First-principles data

With HSE06, we obtain for substitutional Zr on the Hf site (Zr$_{Hf}$) in HfSiO$_{4}$ [I4$_{1}$/amd, #141] (remark: this charge state isn't settled) a distance from the Zr atom to its nearest neighbour, O (charge 0) of 2.12 Å, a displacement of the Zr atom from the lattice site (charge 0) of 0.00 Å, a distance from the Zr atom to its nearest neighbour, O (charge -1) of 2.19 Å and a displacement of the Zr atom from the lattice site (charge -1) of 0.00 Å.
With HSE06, we obtain for substitutional Zr on the W site (Zr$_{W}$) in WO$_{3}$ [P2$_{1}$/c, #14] (remark: this charge state isn't settled) a distance from the Zr atom to its nearest neighbour, O (charge +2) of 1.93 Å, a displacement of the Zr atom from the lattice site (charge +2) of 0.62 Å, a distance from the Zr atom to its nearest neighbour, O (charge +1) of 1.94 Å, a displacement of the Zr atom from the lattice site (charge +1) of 0.48 Å, a distance from the Zr atom to its nearest neighbour, O (charge -2) of 1.93 Å and a displacement of the Zr atom from the lattice site (charge -2) of 0.07 Å.